formula; space group; case; functional; result
CoPt3Cu2; Pmm2; -; PBEsol+DMFT; "maximum dynamically screened moment of a d shell in the paramagnetic state 1.523 μ_B; largest instantaneous d-shell moment m_inst 1.847 μ_B; effective mass enhancement 2.891"
NbAu2; Cmcm; -; PBEsol+DMFT; "maximum dynamically screened moment of a d shell in the paramagnetic state 0.171 μ_B; largest instantaneous d-shell moment m_inst 1.770 μ_B; effective mass enhancement 1.140"
TiPd2Zn3; P4mm; (110) slab, 4.5 Å film; PBEsol+DMFT; "maximum dynamically screened moment of a d shell in the paramagnetic state 0.757 μ_B; largest instantaneous d-shell moment m_inst 1.855 μ_B; effective mass enhancement 1.514"
Hf3GaC; Cmcm; Mn substituting for Hf (14-fold site), 5.56% Mn; PBEsol+DMFT; "maximum dynamically screened moment of a d shell in the paramagnetic state 2.774 μ_B; largest instantaneous d-shell moment m_inst 3.159 μ_B"
MgMnHfSe4; Imma; neutral Hf-on-Mn antisite defect, 28-atom cell; PBEsol+DMFT; "maximum dynamically screened moment of a d shell in the paramagnetic state 4.437 μ_B; largest instantaneous d-shell moment m_inst 4.484 μ_B"
RuCo2Ag; P3m1; (11-20) slab, 5.3 Å film; PBEsol+DMFT; "maximum dynamically screened moment of a d shell in the paramagnetic state 1.556 μ_B; largest instantaneous d-shell moment m_inst 1.847 μ_B; effective mass enhancement 3.399"
YFe6Si6; P6/mmm; (10-11) slab, 3.7 Å film; PBEsol+DMFT; "maximum dynamically screened moment of a d shell in the paramagnetic state 1.711 μ_B; largest instantaneous d-shell moment m_inst 2.278 μ_B; effective mass enhancement 3.877"
Ni7Al; Fm-3m; neutral Ni-site vacancy (next to 12 Ni), 32-atom cell; PBEsol+DMFT; "maximum dynamically screened moment of a d shell in the paramagnetic state 0.276 μ_B; largest instantaneous d-shell moment m_inst 1.054 μ_B"
ThCr2Si2-type SmCo2Si2; -; (101) slab, 3.6 Å film; PBEsol+DMFT; "maximum dynamically screened moment of a d shell in the paramagnetic state 0.155 μ_B; largest instantaneous d-shell moment m_inst 1.383 μ_B; effective mass enhancement 1.223"
VIn7Se8; Pm; middle pair; PBEsol+DMFT; "maximum dynamically screened moment of a d shell in the paramagnetic state 2.254 μ_B; largest instantaneous d-shell moment m_inst 2.576 μ_B"
CrZn4; -; (110) film, about 13 Å thick ({210} on the underlying cubic axes), with Ag for the outermost Zn; PBEsol+DMFT; "maximum dynamically screened moment of a d shell in the paramagnetic state 3.872 μ_B; largest instantaneous d-shell moment m_inst 4.008 μ_B"
Na2FeBr4; Cmmm; Cl-for-Br substitution (4-fold site), 1 in 16; PBEsol+DMFT; "maximum dynamically screened moment of a d shell in the paramagnetic state 3.889 μ_B; largest instantaneous d-shell moment m_inst 3.904 μ_B"
La3Mo2WN6; C2/m; -; PBEsol+DMFT; "maximum dynamically screened moment of a d shell in the paramagnetic state 0.161 μ_B; largest instantaneous d-shell moment m_inst 1.745 μ_B; effective mass enhancement 1.128"
WMoGe4; Cmmm; (010) slab, 4.1 Å film; PBEsol+DMFT; "maximum dynamically screened moment of a d shell in the paramagnetic state 0.385 μ_B; largest instantaneous d-shell moment m_inst 1.807 μ_B; effective mass enhancement 1.099"
Ti4TaV3C4; R3m; -; PBEsol+DMFT; "maximum dynamically screened moment of a d shell in the paramagnetic state 0.206 μ_B; largest instantaneous d-shell moment m_inst 1.805 μ_B"
Zr2VFe3; R-3m; Na substituting for Zr, 1 in 8; PBEsol+DMFT; "maximum dynamically screened moment of a d shell in the paramagnetic state 0.878 μ_B; largest instantaneous d-shell moment m_inst 2.016 μ_B"
Mn2CoAl; F-43m; -; PBEsol+DMFT; "maximum dynamically screened moment of a d shell in the paramagnetic state 3.171 μ_B; largest instantaneous d-shell moment m_inst 3.424 μ_B"
WNi2; -; film, in (110) orientation,, about 11 Å thick ({111} on the underlying cubic axes); PBEsol+DMFT; "maximum dynamically screened moment of a d shell in the paramagnetic state 0.064 μ_B; largest instantaneous d-shell moment m_inst 1.055 μ_B; effective mass enhancement 1.204"
FeCo2Ni; P4mm; (110) slab, 3.5 Å film; PBEsol+DMFT; "maximum dynamically screened moment of a d shell in the paramagnetic state 2.646 μ_B; largest instantaneous d-shell moment m_inst 2.827 μ_B"
MoCoPt14; P4/mmm; neutral Mo-on-Pt antisite defect (site 5 of 5), 32-atom cell; PBEsol+DMFT; "maximum dynamically screened moment of a d shell in the paramagnetic state 1.829 μ_B; largest instantaneous d-shell moment m_inst 2.002 μ_B"
Mn2CoAl2B2; Cmmm; -; PBEsol+DMFT; "maximum dynamically screened moment of a d shell in the paramagnetic state 0.409 μ_B; largest instantaneous d-shell moment m_inst 1.865 μ_B"
LaRhNiSi2; I-4m2; -; PBEsol+DMFT; "maximum dynamically screened moment of a d shell in the paramagnetic state 0.141 μ_B; largest instantaneous d-shell moment m_inst 1.179 μ_B; effective mass enhancement 1.177"
Ru2Al3; Fmmm; -; PBEsol+DMFT; "maximum dynamically screened moment of a d shell in the paramagnetic state 0.036 μ_B; largest instantaneous d-shell moment m_inst 1.365 μ_B; effective mass enhancement 1.082"
MnRhP; P-62m; -; PBEsol+DMFT; "maximum dynamically screened moment of a d shell in the paramagnetic state 3.287 μ_B; largest instantaneous d-shell moment m_inst 3.490 μ_B"
Fe6Co5Pd; P-3m1; Ir-for-Co substitution (site 3 of 3), 1 in 15; PBEsol+DMFT; "maximum dynamically screened moment of a d shell in the paramagnetic state 2.510 μ_B; largest instantaneous d-shell moment m_inst 2.738 μ_B"
CrRhPt14; P4/mmm; neutral Pt-site vacancy (site 2 of 5), 32-atom cell; PBEsol+DMFT; "maximum dynamically screened moment of a d shell in the paramagnetic state 3.608 μ_B; largest instantaneous d-shell moment m_inst 3.827 μ_B"
RuCuO4; Pnc2; Sn-for-Ru substitution, 1 in 4; PBEsol+DMFT; "maximum dynamically screened moment of a d shell in the paramagnetic state 0.467 μ_B; largest instantaneous d-shell moment m_inst 1.792 μ_B"
Mg15PdC8; F-43m; -; PBEsol+DMFT; "maximum dynamically screened moment of a d shell in the paramagnetic state 0.041 μ_B; largest instantaneous d-shell moment m_inst 0.555 μ_B"
D03 Fe3Ga; -; Ni-for-Ga substitution, 25% Ni; PBEsol+DMFT; "maximum dynamically screened moment of a d shell in the paramagnetic state 2.292 μ_B; largest instantaneous d-shell moment m_inst 2.587 μ_B"
Fe5Co4Ni; P4/m; (110) surface, 8.8 Å film; PBEsol+DMFT; "maximum dynamically screened moment of a d shell in the paramagnetic state 2.817 μ_B; largest instantaneous d-shell moment m_inst 2.927 μ_B"
Ti2In3Al3; Pmmm; -; PBEsol+DMFT; "maximum dynamically screened moment of a d shell in the paramagnetic state 0.229 μ_B; largest instantaneous d-shell moment m_inst 1.684 μ_B; effective mass enhancement 1.176"
V3Ru2Fe2; -; film, in (0001) orientation,, about 12 Å thick (on the ordered crystal's own axes), with Co for the outermost Fe; PBEsol+DMFT; "maximum dynamically screened moment of a d shell in the paramagnetic state 0.941 μ_B; largest instantaneous d-shell moment m_inst 2.021 μ_B; effective mass enhancement 1.611"